DFT results

CsK2Lu3O6 (Cmcm) by HSE06 hybrid DFT → calculated least direct gap 5.05 eV, density 7.11 g/cm³, energy above competing phases 12 meV/atom
magnesium tellurite (MgTeO3) (P21/c, no. 14) by DFT (PBE) → density 4.40 g/cm³, energy above competing phases 13 meV/atom, cohesive energy 4.38 eV/atom